DFT results

r²SCAN predicts that a neutral Ga antisite on the P site (site 7 of 7) in Ga6Al2P7Sb (P1) (32-atom simulation cell) has a mean outward shift of the defect site's first shell of neighbours of 0.061 Å and a largest shift of a host atom of 0.150 Å.

r²SCAN gives a neutral vacancy on the Cu sublattice (next to 2 Au and 6 Sn) in Au2Cu3InSn6 (P-3m1) (36-atom simulation cell) a mean outward shift of the defect site's first shell of neighbours of -0.078 Å and a largest shift of a host atom of 0.080 Å.

r²SCAN predicts that a neutral vacancy on the Ru sublattice (site 1 of 3) in WMoRu5Co (Amm2) (32-atom simulation cell) has a mean outward shift of the defect site's first shell of neighbours of -0.019 Å and a largest shift of a host atom of 0.070 Å.

r²SCAN predicts that a neutral vacancy on the C sublattice (next to 1 Mo, 2 W and 3 Zr) in Zr2WMoC4 (P2/m) (32-atom simulation cell) has a mean outward shift of the defect site's first shell of neighbours of 0.103 Å and a largest shift of a host atom of 0.153 Å.

rVV10 gives a neutral vacancy on the S sublattice (site 5 of 7) in TiMo3S7Te (P3m1) (36-atom simulation cell) a mean outward shift of the defect site's first shell of neighbours of 0.015 Å and a largest shift of a host atom of 0.115 Å.

r²SCAN predicts that a neutral Rh antisite on the Sc site in ScRhNiZn (F-43m) (32-atom simulation cell) has a mean outward shift of the defect site's first shell of neighbours of -0.040 Å and a largest shift of a host atom of 0.051 Å.

r²SCAN predicts that a neutral Cu-on-Ti antisite (14-fold site) in Ti2Ni2Cu2InAl (P-4m2) (32-atom cell) has a mean outward shift of the defect site's first shell of neighbours of 0.009 Å and a largest shift of a host atom of 0.088 Å.

r²SCAN gives a neutral Ti-on-Mo antisite (next to 6 Mo and 2 Ti) in TiMo3 (Cmmm) (36-atom cell) a mean outward shift of the defect site's first shell of neighbours of 0.035 Å and a largest shift of a host atom of 0.075 Å.

r²SCAN predicts that a neutral vacancy on the Al sublattice (next to 3 Cu and 3 Pt) in Pt2NiCuAl6 (P3m1) (30-atom simulation cell) has a mean outward shift of the defect site's first shell of neighbours of -0.069 Å and a largest shift of a host atom of 0.071 Å.

r²SCAN gives a neutral vacancy on the vanadium sublattice (site 1 of 2) in TiV2MoN4 (P3m1) (32-atom simulation cell) a mean outward shift of the defect site's first shell of neighbours of 0.105 Å and a largest shift of a host atom of 0.274 Å.

r²SCAN predicts that a neutral vacancy on the Si sublattice (site 1 of 6) in Sn3Ge7Si6 (R3m) (48-atom simulation cell) has a mean outward shift of the defect site's first shell of neighbours of -0.540 Å and a largest shift of a host atom of 1.846 Å.

r2SCAN+D3(BJ) predicts that a neutral vacancy on the Sb sublattice (site 1 of 6) in BiInSb6Te12 (P1) (40-atom simulation cell) has a mean outward shift of the defect site's first shell of neighbours of -0.061 Å and a largest shift of a host atom of 0.264 Å.

r²SCAN predicts that a neutral Al antisite on the Ge site in Co6AlGe (P4/mmm) (32-atom simulation cell) has a mean outward shift of the defect site's first shell of neighbours of 0.021 Å and a largest shift of a host atom of 0.034 Å.

r²SCAN predicts that a neutral S-on-Sb antisite in La3Sb2S (P-3m1) (24-atom cell) has a mean outward shift of the defect site's first shell of neighbours of -0.095 Å and a largest shift of a host atom of 0.110 Å.

GGA-PBEsol gives a neutral F vacancy (site 1 of 3) in MgAuF5 (P-1) (28-atom cell) a mean outward shift of the defect site's first shell of neighbours of 0.069 Å and a largest shift of a host atom of 1.112 Å.

GGA-PBEsol predicts that a neutral Ga-on-Pt antisite (5-fold site) in Y2MnPt3Ga4 (P-4m2) (30-atom cell) has a mean outward shift of the defect site's first shell of neighbours of 0.001 Å and a largest shift of a host atom of 0.047 Å.

r²SCAN gives a neutral vacancy on the Au sublattice (next to 9 Au and 1 Cu) in SrAu11Cu (P-1) (26-atom simulation cell) a mean outward shift of the defect site's first shell of neighbours of -0.068 Å and a largest shift of a host atom of 0.564 Å.

r²SCAN predicts that a neutral vacancy on the Cd sublattice (site 2 of 3) in Cd5Zn3S7Te (Cm) (32-atom simulation cell) has a mean outward shift of the defect site's first shell of neighbours of -0.178 Å and a largest shift of a host atom of 0.501 Å.

r²SCAN gives a neutral Cd vacancy (site 2 of 5) in Cd5ZnS4Se2 (Cm) (24-atom cell) a mean outward shift of the defect site's first shell of neighbours of -0.074 Å and a largest shift of a host atom of 0.171 Å.

GGA-PBEsol predicts that a neutral H vacancy in K2AgCoH6 (P-3m1) (30-atom cell) has a mean outward shift of the defect site's first shell of neighbours of 0.017 Å and a largest shift of a host atom of 0.212 Å.

r²SCAN gives a neutral P vacancy (site 1 of 3) in Ga4P3Sb (P3m1) (32-atom cell) a mean outward shift of the defect site's first shell of neighbours of -0.526 Å and a largest shift of a host atom of 2.283 Å.

r²SCAN predicts that a neutral Mn vacancy in Ca3MnNiO6 (R-3c) (44-atom cell) (remark: not the ground state) has a mean outward shift of the defect site's first shell of neighbours of 0.135 Å and a largest shift of a host atom of 0.564 Å.

r²SCAN gives a neutral vacancy on the Ga sublattice (site 1 of 2) in MgPt12Ga3 (P4/mmm) (32-atom simulation cell) a mean outward shift of the defect site's first shell of neighbours of -0.021 Å and a largest shift of a host atom of 0.081 Å.

r²SCAN gives a neutral vacancy on the Zn sublattice (next to 2 S and 2 Se) in Cd3Zn3S4Se2 (P-4m2) (24-atom simulation cell) a mean outward shift of the defect site's first shell of neighbours of -0.011 Å and a largest shift of a host atom of 0.114 Å.